At the r2SCAN level, an O atom (bonded to 1 In and 2 Ga; 2.60 Å from the defect) at interstitial H (charge -1; as a hydroxyl; nearest metals Zn at 2.3 Å, In at 2.5 Å, Ga at 2.6 Å, In at 2.8 Å and In at 3.4 Å) in amorphous indium gallium zinc oxide with an atomic ratio of In:Ga:Zn = 3:2:1 (remark: such values missed their lab check; a learned potential made the glass; it may ionize in a larger cell; metals trap two of the electrons, and in HSE06 such forms are almost never as stable as charge +1) shows a C_Q(¹⁷O) of 3.10 MHz and an EFG tensor asymmetry of 0.67.

According to rev-vdW-DF2, the reaction iPr-dad* → 2 CH3CH(CH3)NCH* on Al/Ni-terminated NiAl(110) (iPr-dad: 1,4-diisopropyl-1,4-diazabutadiene) (remark: this method missed its lab check) has a reaction barrier measured from the adsorbed reactant of 0.80 eV and an apparent activation energy relative to the gas-phase reactant of -1.35 eV.